LDA run on FeGaO3 (#194), ferromagnetic alignment finished: maximum local spin moment = 4.008 μ_B; vs measured: FeGaO3 (Pc2_1n, Pna21): ordered moment = 3.9 μB (for Fe, Fe1 site)
r2SCAN run on Heusler TiCo2Al, +3% uniaxial strain parallel to [001] finished: atomic volume = 12.3 Å^3/atom
PBEsol+DMFT run on Co4Ni (Immm), +0.8% biaxial strain in the (100) plane finished: maximum long-time d-shell magnetic moment in the paramagnetic phase = 0.941 μ_B, instantaneous d-shell moment (maximum over sites) = 1.663 μ_B, quasiparticle mass enhancement = 2.443
vdW-DF3-opt2 run on Li5PSe (#123) finished: atomic volume = 15.0 Å^3/atom
r2SCAN run on Ni9AuBi2 (#123), with the lattice vectors of Ni9AuSn2 finished: magnetic moment = 0.12 Bohr magnetons per atom
HSE06 run on Al2PAs (#115) finished: calculated lowest direct bandgap = 2.228 eV
HSEsol run on AgAl4 (#166) finished: calculated energy gap = 0.00 eV
r2SCAN run on nickeline (NiAs), (0001) plane strained biaxially by +2.25% finished: lattice parameter a = 3.683 Å, c-axis lattice parameter = 4.917 Å, ρ_calc = 7.683 g/cm³, mean nearest-neighbour distance = 2.456 Å, distance from arsenic to the closest atom in its first coordination shell = 2.456 Å, longest As bond length in the first coordination shell = 2.456 Å; vs measured: unstrained NiAs (NiAs type, P63/mmc): a = 3.619, c = 5.035 Å; unstrained NiAs (niccolite, P63/mmc): density = 7.8 g/cm³
r2SCAN run on Ni9InSn2 (#123) finished: DOS within ~0.4 eV of EF = 0.738 states/eV per atom, spin polarisation of the electronic states near the Fermi level = -29.17 %, maximum local spin moment = 0.307 μ_B
PBEsol run on Ti3MoMn4 (#69) finished: calculated energy gap = 0.00 eV
MACE-MPA-0 (machine-learned potential) run on La4Al2O (I4/mmm), on the lattice of La4In2O finished: Hill shear modulus = 22.43 GPa, Hill Young's modulus EH = 57.22 GPa, second-order elastic constant C11 = 86.51 GPa, second-order elastic constant C12 = 31.38 GPa, second-order elastic constant C13 = 24.08 GPa, second-order elastic constant C33 = 59.17 GPa
r2SCAN run on ZrAl3-type Pd3In (I4/mmm), -1% biaxial strain in the (001) plane (remark: doubtful: the average over energy may be far from the value at the Fermi level itself, and can even change the other way) finished: DOS within ~0.2 eV of EF = 0.364 states/eV per atom
r2SCAN run on Ti8Co3Cu5 (#99) finished: atomic volume = 13.9 Å^3/atom
PBEsol run on Magnéli phase Ti9O17 finished: DOS within ~0.4 eV of EF = 0.492 states/eV per atom
r²SCAN+D3(BJ) run on C6H6BrN (#11), at 6 gigapascals finished: minimum optical phonon frequency ω_min at the Γ point (imaginary modes negative) = 47.84 1/cm
r2SCAN run on Ir3Te4 (R-3m), +1.6% biaxial strain in the (11-20) plane, other dimensions held (remark: doubtful: two programs disagree under PBEsol) finished: E(ε) − E(0) = 4.018 meV per atom
HSE06 run on Ag2GaBSe4 (#39) finished: calculated energy gap = 0.97 eV
HSE12 run on Mn3Sn2 (#62) finished: calculated energy gap = 0.00 eV
r²SCAN+rVV10 run on Ge3S2Te4 (#156), (0001) plane strained biaxially by +0.5% finished: atomic volume = 25.5 Å^3/atom
optB88-vdW run on Hf4C2GeZn (P-6m2) finished: DOS within ~0.2 eV of EF = 0.436 states/eV per atom
r2SCAN run on IrCo2Ni8 (C2/m), -1% uniaxial strain along [010] finished: magnetic moment = 0.93 Bohr magnetons per atom
r2SCAN run on Sc6Bi2SbTe3 (#12), (001) plane strained biaxially by -4.5% finished: atomic volume = 24.9 Å^3/atom
r2SCAN run on RuCu3Ga5 (#119) finished: ρ_calc = 7.619 g/cm³, mean nearest-neighbour distance = 2.420 Å, lattice parameter a = 3.919 Å, c-axis lattice parameter = 18.18 Å, Ga-site bond distance averaged over the first neighbor shell = 2.689 Å
PET-OMAD-S (machine-learned potential) run on Zr2Ti4TaMoGe4 (I4mm) finished: atomic volume = 16.5 Å^3/atom
rVV10 run on C6H3Cl3 (#15) finished: atomic volume = 14.1 Å^3/atom
r2SCAN run on Ga2SiGeO6 (P31m), at 12 GPa finished: electron effective mass m* = 0.38 m₀
MACE-MPA-0 (machine-learned potential) run on Gd4BiSbN4 (#123) (remark: doubtful: it relaxed to a cell whose proportions differ from the given one's by over 8%) finished: second-order elastic constant C11 = 75.25 GPa, second-order elastic constant C12 = 35.08 GPa, second-order elastic constant C13 = 26.25 GPa, second-order elastic constant C33 = 62.20 GPa, second-order elastic constant C44 = 9.52 GPa
HSE06+D3 run on Ga2TeS (#160), -2% uniaxial strain parallel to [1-100] finished: calculated lowest direct bandgap = 1.317 eV, E(ε) − E(0) = 2.823 meV per atom, uniaxial stress (+ tensile, − compressive) = -1.648 GPa
MACE-MPA-0 (machine-learned potential) run on CdHg3Zn4Se8 (#156), (10-10) plane strained biaxially by +0.8% finished: E(ε) − E(0) = 0.799 meV per atom, mean in-plane stress σ∥ (positive = tensile) = 0.591 GPa
r²SCAN+D3(BJ) run on C10H20MgO12 (#2) finished: electron effective mass m* = 2.08 m₀
HSE06 run on Cs2PdF3Cl (#38) (remark: doubtful) finished: electron effective mass m* = 2.29 m₀
SevenNet-0 (machine-learned potential) run on ZrTiNi2Ge2 (#31) finished: atomic volume = 15.0 Å^3/atom